formula & symmetry & case & functional & remark & result & measured \\
\hline
D022 NbAl$_3$ & - & - & PET-MAD-S 1.6 (machine-learned potential) & - & formation energy -0.5 eV atom⁻¹ & - \\
trigonal Cs2 Mn2 O7 Pb2 & P$\bar{3}$m1 & - & PBE+U & - & formation energy -1.7 eV atom⁻¹ & - \\
cubic Cr3 In1 N1 & Pm$\bar{3}$m & - & MACE-MPA-0 (machine-learned potential) & - & atomic volume 12 Å3/atom & - \\
HfSi2C2Sn & Imm2 & - & PET-OMAD-S (machine-learned potential) & - & formation energy 0.0 eV atom⁻¹ & - \\
W6PtAl & Pm-3 & +1.5% biaxial strain in the (001) plane & PET-OMAD-S (machine-learned potential) & - & atomic volume 16 Å3/atom & - \\
hexagonal Ge1 In2 Mg1 O6 & P$\bar{6}$m2 & - & LAK & - & theoretical VBM–CBM gap 0.6 eV & - \\
monoclinic Bi2 Ge2 Se1 Te4 & Cm & - & PBEsol & - & unit cell dimension a 13.45 angstrom; lattice parameter b 6.041 angstrom; c-axis length 9.416 angstrom; density ρ 7.004 g cm⁻³; ⟨d$_{NN}$⟩ 2.845 angstrom; conventional-cell β 134.4 degrees & - \\
monoclinic Ge1 N8 Si5 & Pm & +3% biaxial strain parallel to (001), zero out-of-plane strain & PBE+D3(BJ) & - & conduction-band effective mass 0.50 m₀ & - \\
Cu2S & R-3m & - & PBE+D3 & - & theoretical VBM–CBM gap 0.7 eV & Cu2S (chalcocite, orthorhombic): band gap = 1.2 eV (direct) \\
As4 S3 Se3 & - & 2D slab & vdW-DF2 & - & IP 6.0 eV & - \\
orthorhombic Si1 Sn1 & Fmmm & (010) biaxial strain, ε = -2.4% & GFN1-xTB (tight binding) & doubtful: it relaxed to a cell whose proportions differ from the given one's by over 8%; without LO-TO splitting & highest Γ-point phonon frequency 517 cm⁻¹ & - \\
cubic Ga3 Te4 & Fd$\bar{3}$m & - & r²SCAN & - & density of states within about 0.4 eV of the Fermi energy 0.282 states/eV per atom & - \\
orthorhombic Al1 Au1 O6 Sn2 & Pmm2 & under 5 GPa & LAK & doubtful & density of states within about 0.2 eV of the Fermi energy 0.080 states/eV per atom & - \\
tetragonal Ge2 Ni1 Pt1 Zr2 & P$\bar{4}$m2 & - & SevenNet-l3i5+D3(BJ) (machine-learned potential) & - & formation energy -0.9 eV atom⁻¹ & - \\
TaSiC2 & P3m1 & - & MACE-MPA-0 (machine-learned potential) & without LO-TO splitting & highest Γ-point phonon frequency 723 cm⁻¹ & - \\
hexagonal HfB$_2$ & - & -1.6% [0001] uniaxial strain & optB88-vdW & - & density of states within about 0.2 eV of the Fermi energy 0.102 states/eV per atom; total energy per atom referenced to zero strain 3.165 meV per atom; uniaxial stress (+ tensile, − compressive) -6.521 GPa & - \\
orthorhombic F3 I1 & Cmc2$_1$ & under +4.5% shear between [001] and [010] & revTPSS & - & theoretical VBM–CBM gap 2.0 eV & - \\
trigonal Cd1 Te2 Zn1 & P3m1 & (0001) biaxial strain, ε = -0.75% & PBE+D3(BJ) & - & conduction-band effective mass 0.08 m₀ & - \\
tetragonal Hf1 O4 Ti1 & P4/mmm & - & revPBE & - & theoretical VBM–CBM gap 1.4 eV & Hf1 O4 Ti1 (orthorhombic, Pbcn): optical gap = 3.42 eV (nanostructure, nanocrystalline sputtered film, allowed indirect transition, optical transmission) \\
CTiO4 & F-43m & - & WC & - & theoretical VBM–CBM gap 3.5 eV & - \\
tetragonal C3 Sn1 & P$\bar{4}$m2 & - & rev-vdW-DF2 & - & atomic volume 11 Å3/atom & - \\
cubic Br6 P1 Tl3 & Fm$\bar{3}$m & - & PBE & - & m$_h$* (harmonic average over directions) 0.067 m₀ & - \\
MgHg3Ge2Se8 & C2 & +1.6% biaxial strain in the (001) plane & PBE & - & conduction-band effective mass 0.09 m₀ & - \\
trigonal Pt1 S4 Sn1 & P3m1 & - & GLLB-SC & - & conduction-band effective mass 0.56 m₀ & - \\